DFT results

Q: What does rVV10 give for In4Se5S3 (Cm) (Cm order with 52% unlike pairs)?
A: The formation energy from the elements is -0.40 eV per atom.

Q: What does SevenNet-l3i5 (machine-learned potential) give for FePd5 intermetallic (P4/mmm)?
A: The formation energy from the elements is -0.04 eV per atom.

Q: What does GGA-PBEsol give for Au2HPSe4 (P1)?
A: The formation energy from the elements is 0.03 eV per atom.

Task: estimate the rev-vdW-DF2 result for PN2F5 (P1).
Answer: formation energy from the elements -2.00 eV per atom